Simulation summary

Formula; Symmetry; Case; Functional; Result
Ca2Ag2Al3; C2/m, no. 12; Cd-for-Ag substitution (Cd(Ag)), 1 in 12; MS1; density of states N(E) averaged over approximately EF ± 0.4 eV 0.448 states/eV per atom
Cd4HgSe2Te3; R3m, no. 160; (010) face, 9.0 Å film; DFT-PBEsol; specific surface energy 0.2 J m-2
Sc2TiN3; I4/mmm, no. 139; P-for-N substitution (P(N)) (next to 5 Sc and 1 Ti), 1 in 15; HISS; density of states N(E) averaged over approximately EF ± 0.4 eV 0.158 states/eV per atom
ScCuSnS3; P21/m, no. 11; Zn-for-Cu substitution (Zn(Cu)), 1 in 6; SevenNet-0 (machine-learned potential); substitution energy E_sub -0.3 eV